According to r2SCAN with half a core hole, an O atom (neighbours Zn at 2.13 Å (which has 4 O), In at 2.16 Å (5 O), In at 2.16 Å (4 O), In at 2.28 Å (5 O); 2.83 Å from the defect) at an O vacancy (charge +2; the missing O was bonded to 3 In; nearest metals In at 2.2 Å, In at 2.3 Å, In at 2.4 Å, Zn at 2.8 Å and Ga at 3.4 Å) in non-crystalline InGaZnO₄ formed by cooling at 3 kelvin per picosecond (broadened by 1 eV, energy scale aligned to the experimental peak of ZnO) (remark: such values missed their lab check; a learned potential made the glass; includes a lasting rearrangement of the glass) has a X-ray absorption onset E_onset at the O K edge (0.25 Mb criterion) of 531.38 eV, a center of gravity of the O K-edge absorption from 528 to 548 eV of 538.01 eV, a 1st peak energy in O K-XANES (of 2 peaks) of 533.7 eV and a hν at the 2nd of 2 O K-edge absorption maxima of 536.1 eV.
At the LAK with a full core hole on r2SCAN geometries level, an O atom (neighbours Ga at 1.88 Å (which has 4 O), Ga at 1.89 Å (4 O), Ga at 1.91 Å (4 O)) in amorphous Ga-Zn-O with Ga:Zn = 5:1 (defect-free, melt-quenched sample 5, broadened by 1 eV, energy scale aligned to the experimental peak of ZnO) (remark: such values missed their lab check; a learned potential made the glass) shows a X-ray absorption onset E_onset at the O K edge (0.25 Mb criterion) of 533.22 eV, a center of gravity of the O K-edge absorption from 528 to 548 eV of 538.50 eV, a 1st peak energy in O K-XANES (of 3 peaks) of 535.2 eV, a hν at the 2nd of 3 O K-edge absorption maxima of 538.3 eV and a position of the 3rd of 3 oxygen K-edge X-ray absorption peaks of 545.3 eV.